First-principles data

At the BEEF-vdW level, the (0 0 1) oP10-CrB4 surface (7.1 Å film) (remark: doubtful: it includes the strain energy of another functional's geometry) shows a surface energy γ of 3.34 J/m2.
According to HSE06 hybrid DFT, the (100) surface of YScInN3 (P4/nmm) (6.6 Å film) (remark: doubtful: it includes the strain energy of another functional's geometry) has a surface energy γ of 2.01 J/m2.
According to HISS, the (0001) Ba3AlN3 surface (P6_3/m, hexagonal) (11.1 Å film) (remark: doubtful: it includes the strain energy of another functional's geometry) has a surface energy γ of 0.43 J/m2.
According to HSE06 hybrid DFT, the (1 0 0) Y8Ti surface (I4/mmm, tetragonal) (10.4 Å film) (remark: doubtful: it includes the strain energy of another functional's geometry) has a surface energy γ of 1.07 J/m2.
At the DFT (PBEsol) level, the (010) surface of IrSnTe4 (C2/m) (4.1 Å film) shows a surface energy γ of 0.51 J/m2.
According to PET-OMat-S (machine-learned potential), the (0 0 1) rock-salt YSb surface (Fm-3m, cubic) (12.2 Å film) has a surface energy γ of 0.52 J/m2.
At the HSE06 hybrid DFT level, the (1 0 0) ZrTi4Ir surface (C2/m, monoclinic) (12.1 Å film) (remark: doubtful: it includes the strain energy of another functional's geometry) shows a surface energy γ of 2.40 J/m2.
According to MS0, the (1 0 0) CaCuAl surface (I4/mmm, tetragonal) (6.5 Å film) (remark: doubtful: it includes the strain energy of another functional's geometry) has a surface energy γ of 0.93 J/m2.
According to SG4, the (0 1 0) Cs2AuCuSe2 surface (C2/m, monoclinic) (10.8 Å film) (remark: doubtful: it includes the strain energy of another functional's geometry) has a surface energy γ of 0.20 J/m2.
According to DFT-LDA, the (110) surface of MgAgSn (F-43m) (13.7 Å film) (remark: doubtful: it includes the strain energy of another functional's geometry) has a surface energy γ of 0.94 J/m2.
According to r²SCAN+rVV10, the (11-20) TlMnSbI6 surface (P312, trigonal) (15.0 Å film) (remark: doubtful: it includes the strain energy of another functional's geometry) has a surface energy γ of 0.21 J/m2.
According to mBEEF, the (100) surface of SrIn2I4 (C2/m) (18.2 Å film) (remark: doubtful: it includes the strain energy of another functional's geometry) has a surface energy γ of 0.04 J/m2.